When an O atom (bonded to 2 Ga and 1 Zn; 3.69 Å from the defect) at an O vacancy holding one H (charge -1; as H on metal; the missing O was bonded to 1 In, 1 Ga and 2 Zn; nearest metals Ga at 1.8 Å, Zn at 2.1 Å, In at 2.4 Å, Zn at 2.7 Å and Ga at 3.2 Å) in a-InGaZnO (In:Ga:Zn = 3:2:1) is calculated with r2SCAN (remark: not checked against measurements; a learned potential made the glass; it may ionize in a larger cell; metals trap two of the electrons, and in HSE06 such forms are almost never as stable as charge +1; without the cell's charged background, about 0.2 eV higher per unit of positive charge; with the core hole its sign may differ), the O 1s XPS binding energy shift (initial-state approximation) referenced to the mean of all O sites in the defect-free film is 0.16 eV and the ΔE_B(O 1s, initial state) with respect to the same site in the defect-free cell is 0.10 eV.
We ran r2SCAN on an O atom (bonded to 3 Ga; 3.44 Å from the defect) at an O vacancy (charge +2; the missing O was bonded to 2 Ga and 1 Zn; nearest metals Ga at 1.8 Å, Zn at 2.4 Å, Ga at 2.5 Å, Ga at 3.2 Å and Ga at 3.5 Å) in gallium zinc oxide (amorphous, 5 Ga per 1 Zn) (remark: not checked against measurements; a learned potential made the glass; without the cell's charged background, about 0.2 eV higher per unit of positive charge; with the core hole its sign may differ) and found that its O 1s XPS binding energy shift (initial-state approximation) referenced to the mean of all O sites in the defect-free film is 0.28 eV and its ΔE_B(O 1s, initial state) with respect to the same site in the defect-free cell is -0.02 eV.
We ran r2SCAN on an O atom (bonded to 1 In and 2 Ga; 3.96 Å from the defect) at an O vacancy with one H 4.1 Å away (charge +1; as H on metal; the missing O was bonded to 3 Ga; the metals nearest to the vacant site are Ga at 2.2 Å, Ga at 2.6 Å, Ga at 2.9 Å, Ga at 3.1 Å and Ga at 3.1 Å) in indium gallium oxide (amorphous, 1 In per 5 Ga) (remark: not checked against measurements; a learned potential made the glass; without the cell's charged background, about 0.2 eV higher per unit of positive charge; with the core hole its sign may differ) and found that its O 1s XPS binding energy shift (initial-state approximation) referenced to the mean of all O sites in the defect-free film is -0.40 eV and its ΔE_B(O 1s, initial state) with respect to the same site in the defect-free cell is -0.01 eV.
We ran r2SCAN on an O atom (bonded to 2 In and 1 Zn; 3.51 Å from the defect) at an O vacancy (charge 0; the missing O was bonded to 4 In; nearest metals In at 1.8 Å, In at 1.9 Å, In at 2.3 Å, In at 2.8 Å and Zn at 3.8 Å) in amorphous In-Ga-Zn oxide (In:Ga:Zn = 3:1:1) (remark: not checked against measurements; a learned potential made the glass; the structure isn't a minimum in HSE06; includes a lasting rearrangement of the glass; with the core hole its sign may differ) and found that its O 1s XPS binding energy shift (initial-state approximation) referenced to the mean of all O sites in the defect-free film is -0.11 eV and its ΔE_B(O 1s, initial state) with respect to the same site in the defect-free cell is 0.07 eV.
We ran r2SCAN on an O atom (bonded to 4 Zn; 2.74 Å from the defect) at interstitial H (charge -1; as H on metal; nearest metals Zn at 1.6 Å, Zn at 1.8 Å, Ga at 2.5 Å, Zn at 3.1 Å and Zn at 3.3 Å) in a-InGaZnO (In:Ga:Zn = 1:3:6) (remark: not checked against measurements; a learned potential made the glass; usually not the lowest form at this charge; without the cell's charged background, about 0.2 eV higher per unit of positive charge; with the core hole its sign may differ) and found that its O 1s XPS binding energy shift (initial-state approximation) referenced to the mean of all O sites in the defect-free film is -0.06 eV and its ΔE_B(O 1s, initial state) with respect to the same site in the defect-free cell is -0.12 eV.
When an O atom (neighbours Ga at 2.02 Å (which has 5 O), Ga at 2.04 Å (5 O), In at 2.17 Å (5 O), In at 2.24 Å (5 O); 2.66 Å from the defect) at an O vacancy holding one H (charge -1; as H on metal; the missing O was bonded to 3 In and 1 Ga; nearest metals Ga at 1.8 Å, In at 2.2 Å, In at 2.4 Å, In at 2.7 Å and Ga at 2.8 Å) in amorphous In-Ga oxide (In:Ga = 1:2) is calculated with r2SCAN (remark: not checked against measurements; a learned potential made the glass; metals trap two of the electrons, and in HSE06 such forms are almost never as stable as charge +1; includes a lasting rearrangement of the glass; without the cell's charged background, about 0.2 eV higher per unit of positive charge; with the core hole its sign may differ), the O 1s XPS binding energy shift (initial-state approximation) referenced to the mean of all O sites in the defect-free film is 0.66 eV and the ΔE_B(O 1s, initial state) with respect to the same site in the defect-free cell is 0.57 eV.
We ran r2SCAN on an O atom (bonded to 3 Ga; 3.42 Å from the defect) at an O vacancy with one H 2.5 Å away (charge -1; as H on metal; the missing O was bonded to 3 Ga; the metals nearest to the vacant site are Ga at 1.1 Å, Ga at 1.6 Å, Ga at 2.5 Å, Ga at 3.1 Å and Ga at 3.4 Å) in non-crystalline Ga2O3 (remark: not checked against measurements; a learned potential made the glass; metals trap two of the electrons; without the cell's charged background, about 0.2 eV higher per unit of positive charge; with the core hole its sign may differ) and found that its O 1s XPS binding energy shift (initial-state approximation) referenced to the mean of all O sites in the defect-free film is 0.37 eV and its ΔE_B(O 1s, initial state) with respect to the same site in the defect-free cell is 0.08 eV.
We ran r2SCAN on an O atom (bonded to 1 In and 2 Ga; to 2 In and 2 Ga without the defect; 3.27 Å from the defect) at an O vacancy (charge +2; the missing O was bonded to 3 In and 1 Ga; nearest metals In at 1.9 Å, In at 2.2 Å, Ga at 2.4 Å, In at 2.6 Å and In at 3.3 Å) in indium gallium oxide (amorphous, 3 In per 1 Ga) (remark: not checked against measurements; a learned potential made the glass; without the cell's charged background, about 0.2 eV higher per unit of positive charge; with the core hole its sign may differ) and found that its O 1s XPS binding energy shift (initial-state approximation) referenced to the mean of all O sites in the defect-free film is -0.36 eV and its ΔE_B(O 1s, initial state) with respect to the same site in the defect-free cell is -0.28 eV.
When an O atom (bonded to 3 In and 1 Zn; 3.33 Å from the defect) at an O vacancy (charge 0; the missing O was bonded to 3 In; nearest metals In at 1.4 Å, In at 2.1 Å, In at 2.2 Å, Ga at 3.1 Å and Zn at 3.3 Å) in a-InGaZnO (In:Ga:Zn = 2:3:1) is calculated with r2SCAN (remark: not checked against measurements; a learned potential made the glass; with the core hole its sign may differ), the O 1s XPS binding energy shift (initial-state approximation) referenced to the mean of all O sites in the defect-free film is 0.11 eV and the ΔE_B(O 1s, initial state) with respect to the same site in the defect-free cell is 0.05 eV.
We ran r2SCAN on an O atom (bonded to 3 Ga; 2.78 Å from the defect) at interstitial H (charge +1; as a hydroxyl; nearest metals Ga at 2.4 Å, Zn at 2.5 Å, Ga at 2.6 Å, Ga at 3.0 Å and Ga at 3.1 Å) in gallium zinc oxide (amorphous, 2 Ga per 1 Zn) (remark: not checked against measurements; a learned potential made the glass; without the cell's charged background, about 0.2 eV higher per unit of positive charge; with the core hole its sign may differ) and found that its O 1s XPS binding energy shift (initial-state approximation) referenced to the mean of all O sites in the defect-free film is 0.13 eV and its ΔE_B(O 1s, initial state) with respect to the same site in the defect-free cell is 0.06 eV.
We ran r2SCAN on an O atom (bonded to 4 In; 2.46 Å from the defect) at an O vacancy holding one H (charge +1; as H on metal; the missing O was bonded to 4 In; nearest metals In at 2.0 Å, In at 2.4 Å, In at 2.4 Å, In at 2.9 Å and In at 3.4 Å) in amorphous In-Zn oxide (In:Zn = 5:1) (remark: not checked against measurements; a learned potential made the glass; without the cell's charged background, about 0.2 eV higher per unit of positive charge; with the core hole its sign may differ) and found that its O 1s XPS binding energy shift (initial-state approximation) referenced to the mean of all O sites in the defect-free film is 0.08 eV and its ΔE_B(O 1s, initial state) with respect to the same site in the defect-free cell is 0.18 eV.
We ran r2SCAN on an O atom (bonded to 1 In and 3 Zn; 3.05 Å from the defect) at an O vacancy holding one H (charge +1; as H on metal; the missing O was bonded to 1 In and 2 Zn; nearest metals Zn at 1.8 Å, In at 2.1 Å, Zn at 2.4 Å, Zn at 3.4 Å and Zn at 3.5 Å) in indium zinc oxide (amorphous, 1 In per 1 Zn) (remark: not checked against measurements; a learned potential made the glass; the structure isn't a minimum in HSE06; without the cell's charged background, about 0.2 eV higher per unit of positive charge; with the core hole its sign may differ) and found that its O 1s XPS binding energy shift (initial-state approximation) referenced to the mean of all O sites in the defect-free film is 0.16 eV and its ΔE_B(O 1s, initial state) with respect to the same site in the defect-free cell is 0.17 eV.
When an O atom (bonded to 1 Ga and 3 Zn; 2.92 Å from the defect) at an O vacancy (charge +2; the missing O was bonded to 2 Ga and 1 Zn; nearest metals Zn at 2.1 Å, Ga at 2.4 Å, Zn at 2.9 Å, Ga at 2.9 Å and In at 3.1 Å) in non-crystalline InGaZnO4 is calculated with r2SCAN (remark: not checked against measurements; a learned potential made the glass; without the cell's charged background, about 0.2 eV higher per unit of positive charge; with the core hole its sign may differ), the O 1s XPS binding energy shift (initial-state approximation) referenced to the mean of all O sites in the defect-free film is 0.76 eV and the ΔE_B(O 1s, initial state) with respect to the same site in the defect-free cell is 0.16 eV.
When an O atom (bonded to 1 In, 1 Ga and 1 Zn; to 2 In, 1 Ga and 1 Zn without the defect; 2.83 Å from the defect) at an O vacancy (charge +2; the missing O was bonded to 1 Ga and 3 Zn; nearest metals Zn at 2.3 Å, Zn at 2.4 Å, Zn at 2.6 Å, Ga at 3.0 Å and Zn at 3.4 Å) in a-InGaZnO (In:Ga:Zn = 2:1:3) is calculated with r2SCAN (remark: not checked against measurements; a learned potential made the glass; without the cell's charged background, about 0.2 eV higher per unit of positive charge; with the core hole its sign may differ), the O 1s XPS binding energy shift (initial-state approximation) referenced to the mean of all O sites in the defect-free film is 0.08 eV and the ΔE_B(O 1s, initial state) with respect to the same site in the defect-free cell is 0.12 eV.
We ran r2SCAN on an O atom (bonded to 1 In, 2 Ga and 1 Zn; 3.40 Å from the defect) at an O vacancy holding one H (charge -1; as H on metal; the missing O was bonded to 2 In and 1 Ga; nearest metals In at 1.8 Å, In at 1.8 Å, Ga at 2.1 Å, In at 3.1 Å and Ga at 3.2 Å) in a-InGaZnO (In:Ga:Zn = 4:2:3) (remark: not checked against measurements; a learned potential made the glass; it may ionize in a larger cell; metals trap two of the electrons, and in HSE06 such forms are almost never as stable as charge +1; without the cell's charged background, about 0.2 eV higher per unit of positive charge; with the core hole its sign may differ) and found that its O 1s XPS binding energy shift (initial-state approximation) referenced to the mean of all O sites in the defect-free film is 0.05 eV and its ΔE_B(O 1s, initial state) with respect to the same site in the defect-free cell is -0.11 eV.
We ran r2SCAN on an O atom (bonded to 1 Ga and 3 Zn; 3.20 Å from the defect) at interstitial H (charge -1; as a hydroxyl; nearest metals Zn at 2.4 Å, Zn at 2.4 Å, Zn at 2.7 Å, Zn at 2.9 Å and Ga at 3.3 Å) in amorphous Ga-Zn oxide (Ga:Zn = 1:2) (remark: not checked against measurements; a learned potential made the glass; metals trap two of the electrons, and in HSE06 such forms are almost never as stable as charge +1; includes a lasting rearrangement of the glass; without the cell's charged background, about 0.2 eV higher per unit of positive charge; with the core hole its sign may differ) and found that its O 1s XPS binding energy shift (initial-state approximation) referenced to the mean of all O sites in the defect-free film is 0.06 eV and its ΔE_B(O 1s, initial state) with respect to the same site in the defect-free cell is -0.26 eV.
We ran r2SCAN on an O atom (bonded to 3 In and 1 Ga; to 4 In without the defect; 3.46 Å from the defect) at an O vacancy holding two H (charge 0; as two H on metals; the missing O was bonded to 1 In, 1 Ga and 1 Zn; nearest metals Ga at 1.7 Å, Zn at 2.1 Å, In at 2.2 Å, Zn at 3.4 Å and Ga at 3.5 Å) in amorphous In-Ga-Zn oxide (In:Ga:Zn = 2:1:2) (remark: not checked against measurements; a learned potential made the glass; with the core hole its sign may differ) and found that its O 1s XPS binding energy shift (initial-state approximation) referenced to the mean of all O sites in the defect-free film is -0.22 eV and its ΔE_B(O 1s, initial state) with respect to the same site in the defect-free cell is -0.10 eV.
When an O atom (bonded to 3 Ga; 2.56 Å from the defect) at an O vacancy holding one H (charge +1; as H on metal; the missing O was bonded to 1 In, 1 Ga and 1 Zn; nearest metals Ga at 2.1 Å, Zn at 2.1 Å, In at 2.7 Å, Ga at 2.7 Å and Zn at 3.1 Å) in a-InGaZnO (In:Ga:Zn = 1:4:1) is calculated with r2SCAN (remark: not checked against measurements; a learned potential made the glass; without the cell's charged background, about 0.2 eV higher per unit of positive charge; with the core hole its sign may differ), the O 1s XPS binding energy shift (initial-state approximation) referenced to the mean of all O sites in the defect-free film is -0.03 eV and the ΔE_B(O 1s, initial state) with respect to the same site in the defect-free cell is 0.00 eV.
We ran r2SCAN on an O atom (of a hydroxyl; neighbours In at 2.17 Å (which has 6 O), In at 2.29 Å (5 O), In at 2.38 Å (6 O); H at 0.985 Å; 0.98 Å from the defect) at interstitial H (charge -1; as a hydroxyl; nearest metals In at 2.4 Å, Ga at 2.4 Å, In at 2.6 Å, In at 2.6 Å and In at 3.1 Å) in indium gallium oxide (amorphous, 2 In per 1 Ga) (remark: not checked against measurements; a learned potential made the glass; metals trap two of the electrons, and in HSE06 such forms are almost never as stable as charge +1; includes a lasting rearrangement of the glass; without the cell's charged background, about 0.2 eV higher per unit of positive charge; with the core hole its sign may differ) and found that its O 1s XPS binding energy shift (initial-state approximation) referenced to the mean of all O sites in the defect-free film is 0.95 eV and its ΔE_B(O 1s, initial state) with respect to the same site in the defect-free cell is 1.09 eV.
We ran r2SCAN on an O atom (bonded to 2 In and 2 Zn; 3.03 Å from the defect) at an O vacancy (charge +2; the missing O was bonded to 2 In and 2 Zn; nearest metals Zn at 1.8 Å, In at 2.3 Å, In at 2.3 Å, Zn at 2.8 Å and Ga at 3.3 Å) in amorphous In-Ga-Zn oxide (In:Ga:Zn = 1:1:2) (remark: not checked against measurements; a learned potential made the glass; without the cell's charged background, about 0.2 eV higher per unit of positive charge; with the core hole its sign may differ) and found that its O 1s XPS binding energy shift (initial-state approximation) referenced to the mean of all O sites in the defect-free film is 0.12 eV and its ΔE_B(O 1s, initial state) with respect to the same site in the defect-free cell is 0.05 eV.
We ran r2SCAN on an O atom (bonded to 3 In and 1 Ga; to 2 In and 1 Ga without the defect; 2.46 Å from the defect) at an O vacancy holding one H (charge -1; as H on metal; the missing O was bonded to 3 In and 1 Ga; nearest metals Ga at 1.7 Å, In at 2.0 Å, In at 2.4 Å, In at 2.7 Å and In at 2.9 Å) in indium gallium oxide (amorphous, 1 In per 1 Ga) (remark: not checked against measurements; a learned potential made the glass; the structure isn't a minimum in HSE06; it may ionize in a larger cell; metals trap two of the electrons, and in HSE06 such forms are almost never as stable as charge +1; without the cell's charged background, about 0.2 eV higher per unit of positive charge; with the core hole its sign may differ) and found that its O 1s XPS binding energy shift (initial-state approximation) referenced to the mean of all O sites in the defect-free film is -0.03 eV and its ΔE_B(O 1s, initial state) with respect to the same site in the defect-free cell is 0.13 eV.
We ran r2SCAN on an O atom (bonded to 3 In and 1 Zn; to 4 In and 1 Zn without the defect; 2.49 Å from the defect) at an O vacancy (charge +2; the missing O was bonded to 3 In and 1 Zn; nearest metals In at 2.0 Å, Zn at 2.4 Å, In at 2.5 Å, In at 2.6 Å and Zn at 3.2 Å) in indium zinc oxide (amorphous, 2 In per 1 Zn) (remark: not checked against measurements; a learned potential made the glass; without the cell's charged background, about 0.2 eV higher per unit of positive charge; with the core hole its sign may differ) and found that its O 1s XPS binding energy shift (initial-state approximation) referenced to the mean of all O sites in the defect-free film is 0.02 eV and its ΔE_B(O 1s, initial state) with respect to the same site in the defect-free cell is -0.05 eV.
When an O atom (bonded to 1 In and 3 Zn; 3.53 Å from the defect) (the higher in shift of 2 such) at an O vacancy holding one H (charge +1; as H on metal; the missing O was bonded to 4 Zn; nearest metals Zn at 1.9 Å, Zn at 1.9 Å, Zn at 2.4 Å, Zn at 3.1 Å and Zn at 3.2 Å) in indium zinc oxide (amorphous, 1 In per 2 Zn) is calculated with r2SCAN (remark: not checked against measurements; a learned potential made the glass; without the cell's charged background, about 0.2 eV higher per unit of positive charge; with the core hole its sign may differ), the O 1s XPS binding energy shift (initial-state approximation) referenced to the mean of all O sites in the defect-free film is 0.21 eV and the ΔE_B(O 1s, initial state) with respect to the same site in the defect-free cell is 0.23 eV.
We ran r2SCAN on an O atom (bonded to 3 Ga and 1 Zn; to 2 Ga and 1 Zn without the defect; 3.28 Å from the defect) at an O vacancy (charge 0; the missing O was bonded to 2 Ga and 1 Zn; nearest metals Ga at 1.5 Å, Ga at 1.7 Å, Ga at 3.5 Å, Ga at 3.6 Å and Zn at 3.6 Å) in gallium zinc oxide (amorphous, 1 Ga per 1 Zn) (remark: not checked against measurements; a learned potential made the glass; includes a lasting rearrangement of the glass; with the core hole its sign may differ) and found that its O 1s XPS binding energy shift (initial-state approximation) referenced to the mean of all O sites in the defect-free film is 0.87 eV and its ΔE_B(O 1s, initial state) with respect to the same site in the defect-free cell is 0.33 eV.